First-principles data

At the PBE0@PBE level, a sheet of Sn2SSe (on the lattice of Ge2SSe) (remark: doubtful) shows an electron affinity of 2.70 eV.

At the WC level, an isolated sheet of gallium telluride shows an electron affinity of 3.84 eV.

According to r²SCAN, an isolated sheet of arsenic selenide (biaxially strained in plane by +2.4%) (remark: doubtful: it relaxed to a cell whose proportions differ from the given one's by over 8%) has an electron affinity of 3.65 eV.

At the DFT-LDA level, an isolated sheet of ordered Sb2Se1.5Te1.5 (biaxially strained in plane by -1.5%) shows an electron affinity of 4.68 eV.

According to GGA-PBE, a sheet of WMoS4 (-1% biaxial strain in its plane) has an electron affinity of 3.93 eV.

According to WC, an isolated sheet of tin monoselenide (biaxially strained in plane by +1%) has an electron affinity of 3.64 eV.

At the r²SCAN+rVV10 level, an isolated sheet of Mo3Se5S (biaxially strained in plane by -0.75%) (remark: doubtful) shows an electron affinity of 4.05 eV.

At the HSE level, a sheet of CoCl2 (+1.2% biaxial strain in its plane) shows an electron affinity of 4.03 eV.

According to PBE+D3(BJ), an isolated sheet of Pt2SSe2Te (remark: doubtful) has an electron affinity of 4.85 eV.

At the HSE level, an isolated sheet of CuTe2I shows an electron affinity of 4.00 eV.

According to BLYP, an isolated sheet of ordered In0.5Ga0.5Se (biaxially strained in plane by +1%) has an electron affinity of 4.73 eV.

At the r²SCAN level, a sheet of GeSb2STe3 (remark: doubtful) shows an electron affinity of 4.05 eV.

According to HSE06@PBE, a sheet of Ga3TeS2 (+1.5% uniaxial strain in its plane, at right angles to a shortest lattice vector) has an electron affinity of 3.78 eV.

At the HSE level, an isolated sheet of SnTiHf2S8 (biaxially strained in plane by +0.8%) shows an electron affinity of 5.51 eV.

At the PW91 level, an isolated sheet of ordered MoSe0.5S1.5 (uniaxial ε = +1.6% along the shortest lattice translation) shows an electron affinity of 4.12 eV.

At the PBE+SOC level, a sheet of WMo3SSe7 (remark: doubtful) shows an electron affinity of 4.02 eV.

According to GGA-PBE, a sheet of GeBi2Te4 (+1% uniaxial strain in its plane, at right angles to a shortest lattice vector) (remark: doubtful) has an electron affinity of 4.37 eV.

According to GGA-PBEsol, an isolated sheet of In2PBr has an electron affinity of 5.32 eV.

According to GGA-PBEsol, a sheet of BiSbTe3 has an electron affinity of 4.33 eV.

At the DFT-LDA level, a sheet of MoS2 (+1.6% uniaxial strain in its plane, at right angles to a shortest lattice vector) shows an electron affinity of 4.26 eV.

At the optB88-vdW level, an isolated sheet of bismuth chloride shows an electron affinity of 4.68 eV.

At the r²SCAN level, an isolated sheet of HfSSe (remark: doubtful) shows an electron affinity of 4.94 eV.

At the PBE+D3(BJ)+SOC level, an isolated sheet of Sb2SeTe2 (uniaxial ε = +0.5% along the shortest lattice translation) (remark: doubtful) shows an electron affinity of 4.84 eV.

At the r²SCAN level, an isolated sheet of SnSeTe (remark: doubtful) shows an electron affinity of 5.18 eV.